InGaN2 (space group R3m, No. 160), Se(N) (next to 1 Ga and 3 In), 1/14 substitution | MACE-MPA-0 (machine-learned potential) | substitution energy 1.2 eV
WMoSe2Te2 (space group P-3m1, No. 164), vanadium-for-W substitution, 1/6 substitution | optB88-vdW (remark: doubtful: it includes the strain energy of another functional's geometry) | substitution energy -0.5 eV